HSE12 run on Ti3ZnAl (001) surface (#63), 7.8-Å-thick slab (remark: doubtful: it includes the strain energy of another functional's geometry) finished: surface energy γ = 2.00 J/m^2